{"formula": "zirconium cobalt silicide ZrCoSi", "sg": "P4/nmm", "xc": "PBEsol", "volume [Å³ per atom]": 15}
{"formula": "CoCu2In2", "sg": "P3m1", "xc": "PBEsol", "lowest optical phonon at the zone centre (negative if imaginary) [cm⁻¹]": 97.32}